* triclinic CuWO4 [P-1]: r2SCAN mass per unit volume 7.74 g cm⁻³, E_compound − E_competing phases 4 meV per atom, cohesive energy 5.67 eV/atom [experimental value: density = 7.5 g/cm³ (298 K)]